{"compound": "Cs2MgHgI6", "space_group": "P1", "method": "r2SCAN+rVV10", "Bader volume averaged over Cs sites [Å3]": 41.9, "Bader volume averaged over Mg sites [Å3]": 7.1, "Bader volume averaged over Hg sites [Å3]": 26.7, "Bader volume averaged over I sites [Å3]": 55.3}